Simulation summary

DFT-r2SCAN run on VIrPd2 in Amm2 finished: volume per atom = 14.1 Å³/atom
r²SCAN with spin–orbit coupling run on CoLa in R-3m, rhombohedral finished: mL(La) with spins along the c direction = -0.003 μB, mL(Co) with spins along the c direction = 0.060 μB, local orbital moment on La for spin quantisation along the a axis = -0.001 μB, local orbital moment on Co for spin quantisation along the a axis = 0.059 μB
DFT-r2SCAN run on CoSrIO6 in P312, trigonal finished: average volume of strontium atoms by Bader partitioning = 17.5 Å³, average volume of cobalt atoms by Bader partitioning = 7.2 Å³, average volume of iodine atoms by Bader partitioning = 8.7 Å³, average volume of oxygen atoms by Bader partitioning = 14.2 Å³
DFT-r2SCAN run on InHg6Na in Cmmm, orthorhombic finished: unsigned quadrupole coupling constant (QCC) of In = 39.4 MHz, highest NQR transition frequency for In = 6.10 MHz
DFT-r2SCAN run on Ga3Pd2La3 in P-62m, hexagonal finished: average volume of lanthanum atoms by Bader partitioning = 22.6 Å³, average volume of palladium atoms by Bader partitioning = 24.0 Å³, average volume of gallium atoms by Bader partitioning = 25.1 Å³
DFT-r2SCAN run on La4Sn2N in I4/mmm finished: theoretical electronic band gap Eg with SOC included = 0.00 eV
DFT-r2SCAN run on Ga4Mg2La in Immm, orthorhombic finished: stiffness coefficient c11 = 139 GPa, stiffness coefficient c12 = 24.0 GPa, stiffness coefficient c13 = 34.1 GPa, stiffness coefficient c22 = 103 GPa, stiffness coefficient c23 = 31.0 GPa, stiffness coefficient c33 = 139 GPa
r²SCAN+rVV10 run on PtS6Cl2 in P-1, triclinic finished: occupation n_5d per Pt atom = 8.6, occupied Pt 5d band center relative to the valence band maximum = -2.52 eV, occupation n_3p per S atom = 4.0, occupation n_3p per Cl atom = 5.4, occupied Cl 3p band center relative to the valence band maximum = -2.70 eV
DFT-r2SCAN run on ZnPt12Mn3 in P4/mmm, tetragonal finished: saturation magnetisation μ_0M_s = 0.66 T, spin polarization P at the Fermi energy = 21 %
DFT-r2SCAN run on AgBa in Cmcm, orthorhombic finished: Vzz at the Ba nucleus = 2.99 ×10²¹ V/m², quadrupole asymmetry parameter for barium = 0.36, unsigned quadrupole coupling constant (QCC) of Ba = 17.1 MHz, highest NQR transition frequency for Ba = 8.72 MHz, Vzz at the Ag nucleus = 5.15 ×10²¹ V/m², quadrupole asymmetry parameter for silver = 0.69
DFT-r2SCAN run on Pd5Ti6Ge in Cmmm, orthorhombic finished: formation enthalpy = -0.55 eV/atom
r²SCAN+rVV10 run on Rb10Te4S in I4/m, tetragonal finished: Vzz at the Te nucleus = -1.04 ×10²¹ V/m², quadrupole asymmetry parameter for tellurium = 1, Vzz at the S nucleus = 0.015 ×10²¹ V/m², quadrupole asymmetry parameter for sulfur = 0.00, unsigned quadrupole coupling constant (QCC) of S = 0.026 MHz, highest NQR transition frequency for S = 0.013 MHz